PBEsol on HSE06 geometries gives the (Cu_i + Lu_Hf) complex in baddeleyite-type HfO2 (charge +1, spin 1/2, about C1 symmetry) a spin population summed over all Cu atoms of 0.51 electrons, a spin population summed over all Hf atoms of 0.00 electrons, a spin population summed over all Lu atoms of 0.00 electrons and a spin population summed over all O atoms of 0.49 electrons.